Simulation summary

Mn3Fe3Ni4 (space group P4/mmm), +3.6% uniaxial strain along [110] by DFT-PBEsol (remark: doubtful) => lattice parameter along the a axis 2.463 angstrom, lattice constant c 17.59 angstrom, ρ 8.837 g/cm^3, average nearest-neighbour interatomic distance 2.435 angstrom, shortest Fe–neighbor distance in the first coordination shell 2.402 angstrom, maximum first-shell Fe–neighbour separation r_max 2.526 angstrom
ordered MgS0.25Se0.75 (space group Pm) by vdW-DF-cx => mean atomic volume 26.0 Å³ per atom
Bi2 La1 O6 Ru1 (space group R3) by MACE-MPA-0 (machine-learned potential) => mean atomic volume 15.4 Å³ per atom
O4 Ta1 Ti1 (space group Cmmm), under 7.5 GPa pressure by DFT-PBEsol => net magnetic moment μ 0.03 μB/atom